{"formula": "bare Ru(0001) versus methylated amorphous SiO2 (a model of SiOCH), with 2.8 Si-CH3 and 1.4 OH per nm²", "case": "initial uptake of (1,3-cyclohexadiene)(p-cymene)ruthenium after the inhibitor aniline (100 Pa; a layer with a one-molecule gap in each cell wherever it stays), precursor at 10 Pa", "xc": "transition-state theory on optB88-vdW//r2SCAN+rVV10 (no better than guessing on published processes)", "remark": "r2SCAN+rVV10 missed its lab check on sticking probabilities; first steps on ideal surfaces, not a film's selectivity; one patch of a glass that a learned potential made; the limits are for a further step that takes 1 s or no time; the slab may have a lower form; this approach missed its lab check on selectivity; uptake on Ru(0001) may be too high; uptake on SiOCH is rough", "lower limit of log10 r_uptake(Ru(0001)) − log10 r_uptake(SiOCH) at 150 °C": 5.0, "lower limit of log10 r_uptake(Ru(0001)) − log10 r_uptake(SiOCH) at 250 °C": 5.4, "lower limit of log10 r_uptake(Ru(0001)) − log10 r_uptake(SiOCH) at 350 °C": 5.7, "upper estimate of log10 of the uptake rate on Ru(0001) relative to SiOCH at 150 °C": 10.7, "upper estimate of log10 of the uptake rate on Ru(0001) relative to SiOCH at 250 °C": 12.5, "upper estimate of log10 of the uptake rate on Ru(0001) relative to SiOCH at 350 °C": 13.7}